## elementary step CH3CH* + * → CH2CH* + H* on Mo(110)
harmonic transition-state theory on optB88-vdW//rev-vdW-DF2 results
remark: the same calculation in rev-vdW-DF2 missed its lab check on barriers
log₁₀ of the forward rate constant k_f (s⁻¹) at 200 °C: 11.5
log₁₀ of the forward rate constant k_f (s⁻¹) at 300 °C: 11.7
log₁₀ of the forward rate constant k_f (s⁻¹) at 400 °C: 12.0
log₁₀(k_−1/s⁻¹), reverse step, per site with θ = 1 for each reacting adsorbate, T = 300 °C: 5.3

## the reaction Ru(chd)(CO)3* + O* → Ru(cyclo[CH2CHCHCHCHCH])(CO)3* + OH* on Ru(0001) precovered with 5.0 O per nm², 1.59 nm² cell, chd: 1,3-cyclohexadiene
harmonic transition-state theory on r2SCAN+rVV10//rev-vdW-DF2 results
remark: the same calculation in rev-vdW-DF2 missed its lab check on clean surfaces' barriers; may be too fast, as any rise to the separated fragments isn't counted
log10 k_fwd (s⁻¹ per site, unit coverages) at 200 °C: -2.1
log10 k_fwd (s⁻¹ per site, unit coverages) at 300 °C: 0.8
log10 k_fwd (s⁻¹ per site, unit coverages) at 400 °C: 2.9